{"formula": "Rb2TiWN4", "sg": "I-4", "xc": "DFT (PBEsol)", "electron effective mass m* [m_e]": 0.57}
{"formula": "ZrTiPd2Si2", "sg": "R3m", "case": "ε_biax = +2.4% in the (11-20) plane, all other strains zero", "xc": "r²SCAN+rVV10", "remark": "doubtful", "electron effective mass m* [m_e]": 1.02}
{"formula": "zincblende MgSe", "case": "strained +3.38% in shear between [001] and [110]", "xc": "r2SCAN meta-GGA", "electron effective mass m* [m_e]": 0.21}
{"formula": "Ti3Pt2NiSi3", "sg": "P3m1", "case": "-2% uniaxial strain along [11-20]", "xc": "AK13", "remark": "doubtful", "electron effective mass m* [m_e]": 0.54}
{"formula": "CsBi4Te6", "sg": "C2/m", "case": "-1% (100) biaxial strain", "xc": "DFT (PBEsol)", "remark": "doubtful: the gap is so narrow that the bands may be inverted", "electron effective mass m* [m_e]": 0.15}
{"formula": "C6H6N4O2", "sg": "P-1", "case": "+2% (100) biaxial strain", "xc": "HISS", "remark": "doubtful", "electron effective mass m* [m_e]": 2.07}
{"formula": "alpha-UCdO4", "case": "+4.5% (0001) biaxial strain", "xc": "mBEEF", "remark": "doubtful", "electron effective mass m* [m_e]": 4.11}
{"formula": "C4H12Si", "sg": "Pnma", "case": "at a pressure of 2 GPa", "xc": "DFT-LDA", "electron effective mass m* [m_e]": 0.59}
{"formula": "Ba2PbWO6", "sg": "C2/m", "xc": "optB88-vdW", "remark": "doubtful", "electron effective mass m* [m_e]": 0.57}
{"formula": "Hf2SnSSe5", "sg": "Cm", "xc": "r²SCAN+D3(BJ)", "electron effective mass m* [m_e]": 0.43}
{"formula": "LaAuO2", "sg": "Pnnm", "case": "+0.5% (010) biaxial strain", "xc": "HLE17", "remark": "doubtful", "electron effective mass m* [m_e]": 8.57}
{"formula": "CsKS", "sg": "Pnma", "xc": "HSE06 hybrid DFT", "electron effective mass m* [m_e]": 0.30}
{"formula": "CsHS", "sg": "P21/m", "xc": "PBEsol+D4", "electron effective mass m* [m_e]": 0.40}
{"formula": "Xe", "sg": "Fm-3m", "xc": "r²SCAN+D3(BJ)", "electron effective mass m* [m_e]": 0.40}
{"formula": "Na4MgSi2Se6", "sg": "C2", "case": "-3% uniaxial strain along [100], other dimensions held", "xc": "LAK", "electron effective mass m* [m_e]": 0.81}
{"formula": "ScGa3Al3N7", "sg": "Cm", "xc": "DFT (PBEsol)", "electron effective mass m* [m_e]": 0.27}